Computed values

Compound	Space group	System	Theory	Remark	Electron effective mass [m_0]	measured
C$_{5}$H$_{4}$N$_{2}$O$_{2}$	P2$_{1}$/m, monoclinic	-2% uniaxial deformation along [010]	r2SCAN+D3(BJ)-ATM	doubtful	3.07	-
NaC$_{9}$H$_{7}$O$_{7}$	P$\bar{1}$, triclinic	-1% uniaxial deformation along [001]	LDA	doubtful	9.04	-
H4CuO2Cl2	Pmna	at 5 GPa	TASK	doubtful	2.34	-
Lu$_{2}$NiZnO$_{6}$	C2/m, monoclinic	-	r2SCAN	-	1.70	-
C$_{5}$Cl$_{3}$MnO$_{5}$Sn	P2$_{1}$/c, monoclinic	(001) in-plane biaxial strain of +1%	LDA	-	1.66	-
monoclinic YGaAl2N4	C2/m	in the unit cell of InGaAl2N4	HSE06	-	0.43	-
PdO$_{2}$F$_{2}$	P$\bar{1}$, triclinic	(100) in-plane biaxial strain of +0.8%	LDA	-	1.91	-
Al$_{4}$AsP$_{3}$S$_{8}$Se$_{8}$	C2, monoclinic	-	PBEsol	-	0.65	-
LiLuNiSi	F$\bar{4}$3m, cubic	-	r2SCAN	-	0.62	-
AuScO$_{2}$	R$\bar{3}$m, rhombohedral	-	TASK	-	0.67	-
B$_{6}$As$_{5}$Sb	Cm, monoclinic	(001) in-plane biaxial strain of -1%	GFN1-xTB (tight binding)	-	0.33	-
MgCu$_{2}$SiS$_{4}$	Pmn2$_{1}$, orthorhombic	(001) in-plane biaxial strain of -1%	PBEsol	-	0.23	-
bromoform (CHBr$_{3}$)	P6$_{3}$, hexagonal	under 8 GPa	rVV10	-	0.69	-
CaSc$_{2}$O$_{4}$	Pnma, orthorhombic	+1.5% uniaxial deformation along [010]	r2SCAN	-	1.01	-
As$_{2}$S$_{2}$Se	R$\bar{3}$m, rhombohedral	lattice fixed to that of Sc$_{2}$S$_{2}$Se	rev-vdW-DF2	-	0.16	-
MoO$_{3}$-II	P2$_{1}$/m, monoclinic	+3% shear deformation between [100] and [010]	vdW-DF-C09	doubtful	0.94	-
LiNbS$_{3}$	R$\bar{3}$, rhombohedral	-	PBEsol	-	0.83	-
Rb$_{2}$MgBr$_{2}$Cl$_{2}$	I4/mmm, tetragonal	lattice fixed to that of Cs$_{2}$MgBr$_{2}$Cl$_{2}$	r2SCAN	-	0.39	-
Cd$_{6}$HgS$_{7}$	R3m, rhombohedral	-	PBEsol	-	0.08	-
Bi$_{2}$MoO$_{6}$	Aea2, orthorhombic	-	PBEsol	-	1.40	-
C$_{18}$H$_{8}$B$_{2}$N$_{4}$O$_{4}$	P$\bar{1}$, triclinic	under 3 GPa	optB86b-vdW	doubtful	2.11	-
CsNa$_{2}$SbSe$_{4}$	I$\bar{4}$2m, tetragonal	-	HSE06	-	0.79	-
LiBiOSe	P4/nmm, tetragonal	-	r2SCAN	-	0.27	-
K2Cd2STeSe	Cm	-	MS-B86bl	-	0.25	-
Fr$_{2}$NiF$_{6}$	Fm$\bar{3}$m, cubic	(001) in-plane biaxial strain of +1.5%	BEEF-vdW	doubtful	4.88	-
Ag$_{2}$HfS$_{2}$Se	C2/m, monoclinic	+2% uniaxial deformation along [010]	PBEsol	-	0.37	-
TiGeO$_{4}$	I4$_{1}$/amd, tetragonal	-	r2SCAN	-	3.16	-
KTaO$_{3}$	Pm$\bar{3}$m, cubic	(110) in-plane biaxial strain of +1%	PBEsol	-	0.39	KTaO3 (Pm-3m): electron mass 0.5 m_e (density-of-states, degenerate n-type, Schottky barrier tunnelling)
HfSn$_{2}$SSe$_{5}$	P3m1, trigonal	-0.75% uniaxial deformation along [1$\bar{1}$00]	rev-vdW-DF2	doubtful	0.39	-
Sr$_{5}$CaO$_{6}$	C2/m, monoclinic	-	PBEsol	doubtful	0.51	-
Ga$_{2}$B$_{2}$P$_{3}$Sb	R3m, rhombohedral	(0001) in-plane biaxial strain of +1.5%	PBEsol	-	0.22	-
SiCl2F3I	Cmce	-	LDA	-	1.31	-